Calculated properties

Co₄In₄Sn₂BiSb (Pm)
functional: r2SCAN-L
remark: doubtful: it includes the strain energy of another functional's geometry
formation energy referenced to the R3m phases of Co₂In₂SnSb and Co₂In₂SnBi: 0.401 meV/atom